DFT results

| formula | case | method | smallest distance between an magnesium atom and any molybdenum atom [angstrom] | Q_Bader of solute Mg [e] | change in grain boundary normal expansion with respect to the clean boundary [angstrom] |
|---|---|---|---|---|---|
| Mg at the Σ5 twist boundary on the (001) plane of bcc Mo | substitutional at Mo site, 1.01 solute atoms/nm² | DFT-r2SCAN | 2.73 | 1.56 | 0.03 |